B3LYP-D4/C-PCM gives INT2 for Zr–O bond cleavage in Zr(OH)$_{3}$-OZr(OH)$_{3}$ (ZrO$_{2}$ cluster model) by aqueous HF$_{2}$⁻ (1 further explicit water, etchant at 1 mol/L, a path on which the metal first binds the new group; at this point: with the bond whole and a new group other than water on the metal) a Zr–O(leaving group) distance of 2.035 Å.
B3LYP-D4/C-PCM gives the second transition state of Zr-O bond rupture in the wet etching of ZrO$_{2}$ by aqueous HF$_{2}$⁻ (cluster model Zr(OH)$_{3}$-OZr(OH)$_{3}$) (3 further explicit waters, etchant at 1 mol/L, a path on which the metal first binds the new group; at this point: Zr-F forms) a Zr–O(leaving group) distance of 2.210 Å, an imaginary-mode frequency ν$_{i}$ (magnitude) of 62 cm^-1 and a bond angle between the attacking and departing groups of 60 deg.